## monoclinic ordered Hf0.5Zr2.5N2 (space group Pm, #6)
rSCAN results
remark: doubtful: it includes the strain energy of another functional's geometry
E_mix (ref. Hf3N2 and Zr3N2, both R-3m): -0.434 meV per atom